First-principles data

Compound; Symmetry; System; Method; Remark; Result; experimental value
N₄ScTi₃; Cmmm; -; r2SCAN; -; "calculated density 5.14 g cm⁻³; E_compound − E_competing phases 11 meV atom⁻¹; cohesive energy per atom 6.65 eV/atom; Fermi-level density of states 0.38 per eV per atom"; -
YCuTeSe; P21/c; neutral Cu vacancy; r2SCAN+rVV10; -; net magnetic moment of the vacancy supercell relative to the pristine supercell 0.00 Bohr magnetons; -
Mg3Ir5B2; Pbam; -; r2SCAN; -; compression modulus 169 GPa; -
S₃Se₂Y₆; C2/m; -; r2SCAN; -; "elongation of the Wulff polyhedron 1; degree of flatness of the equilibrium particle shape 1.01; relative area of the most exposed facet family in the Wulff construction 66 %; area-weighted mean surface energy from the Wulff construction 0.661 J m-2; E_form (5 nm NP) -1.818 eV/atom; Wulff shape sphericity Ψ 0.81"; -
ScSiSm; I4/mmm; -; r2SCAN; -; compression modulus 75 GPa; -
Se₃SrZr; Pnma; -; QSGW; -; computed Eg 1.08 eV; -
Sc₅Te₃; Pnma; -; r2SCAN; -; "G 34 GPa; Young modulus 89 GPa"; -
Ca₂HfO₄; Pbca; -; r2SCAN+rVV10; -; "calculated density 5.61 g cm⁻³; E_compound − E_competing phases 45 meV atom⁻¹; cohesive energy per atom 6.76 eV/atom"; -
Ge₃Y; Cmcm; -; r2SCAN; -; "calculated density 6.16 g cm⁻³; E_compound − E_competing phases 43 meV atom⁻¹; cohesive energy per atom 4.41 eV/atom; Fermi-level density of states 0.30 per eV per atom"; -
cubic antiperovskite InMn₃N; -; -; r2SCAN; -; magnetic moment per atom 0.70 Bohr magnetons per atom; saturation moment per atom 0.618 μB (perovskite, ferromagnetic, per Mn atom)
NbGe; P213; (201) surface; r2SCAN; -; E_surf 1.84 J m-2; -
Ca₄Fe₂O₇; Cmce; -; r2SCAN; -; "G 60 GPa; Young modulus 154 GPa"; -
Y7ScO12; C2/c; -; r2SCAN+rVV10; -; magnetic moment per atom 0.00 Bohr magnetons per atom; -
MnP₂; Pnnm; -; r2SCAN; -; "G 112 GPa; Young modulus 254 GPa"; -
N₃Sc₂Zr; Immm; -; r2SCAN+rVV10; -; magnetic moment per atom 0.00 Bohr magnetons per atom; -
AlN₃Zr₄(101̄0) surface; P6₃/mmc; -; r2SCAN; -; adsorption energy E_ads of F at the r2SCAN level -2.564 eV; -
Cu4TiTe4; I-42m; -; r2SCAN; -; V/N 23.8 A^3/atom; -
Rh₃Sn₅Y₂; Cmc2₁; -; r2SCAN; -; magnetic moment per atom 0.00 Bohr magnetons per atom; -
GeLi₂MnO₄; Pmn2₁; neutral O vacancy; r2SCAN+U; -; net magnetic moment of the vacancy supercell relative to the pristine supercell 0.00 Bohr magnetons; -
In2Se5; C2/m; Zn on In's site; the study of a defect (r2SCAN+rVV10, along one configuration coordinate); -; "full width at half maximum of the defect emission at 300 K 0.27 eV; defect electron-phonon coupling strength (Huang-Rhys S) 9.5"; -
CF₃KO; P2₁/c; -; r2SCAN+rVV10; -; "calculated density 2.60 g cm⁻³; E_compound − E_competing phases 0 meV atom⁻¹; cohesive energy per atom 4.54 eV/atom"; -
delafossite CuO₂Y; R3̄m; -; r2SCAN+rVV10; -; compression modulus 131 GPa; -
Co₃Fe₅(110) surface; Im3̄m; -; r2SCAN; -; "adsorption energy E_ads of O at the r2SCAN level -1.02 eV; adsorption energy E_ads of N at the r2SCAN level -0.79 eV; r2SCAN adsorption energy of N relative to that of O 0.229 eV"; -
Cu₄Hf₃Si₂; P6̄2m; interstitial H; r2SCAN; -; "interstitial hydrogen binding energy -0.02 eV; relaxation volume Ω_rel of an interstitial hydrogen atom 1.8 Å3; M_tot(host cell + one H atom) − M_tot(host cell) 0.00 Bohr magnetons"; -
B₄NiTm; Pbam; -; r2SCAN; -; V/N 9.3 A^3/atom; -
PdCd4; Im-3m; (411) surface; r2SCAN; -; E_surf 0.77 J m-2; -
Na8Tl7PbNi8F48; P312; -; HSE06; -; V/N 14.3 A^3/atom; -
Br₂STb₂; R3̄m; -; r2SCAN+D4; -; heat of formation -2.16 eV/atom; -
Cd₁₅Hg₈S₈Se₁₆Tc; P1; -; r2SCAN+rVV10; -; "maximum local moment m_max 3.15 Bohr magnetons; μ_0M_s 0.00 T; FM stabilisation energy against the most favourable competing order -7 meV per magnetic atom"; -
Ag3MnF7; Cm; -; r2SCAN+rVV10; -; "G 9 GPa; Young modulus 26 GPa"; -
PrPO4; P21/c; -; HSE06; 4f levels left out; computed direct gap Eg^dir 7.56 eV; -
BiCaTl₂(110) surface; P4/mmm; -; r2SCAN+rVV10; -; E_surf 0.62 J m-2; -